Simulation summary

At the r2SCAN level, PtSn₂S₃Te₃ in P3m1 (remark: doubtful: it includes the strain energy of another functional's geometry) shows a ΔEf of -0.28 eV/atom.
At the PBEsol level, Ir5Si in Cmmm shows a ΔEf of -0.09 eV/atom.
At the PBEsol level, Ga₇N₃Sb₄ in R3 shows a ΔEf of -0.03 eV/atom.
At the PBEsol level, ordered K₀.₅Rb₁.₅TlI₃ in C2 shows a ΔEf of -1.34 eV/atom.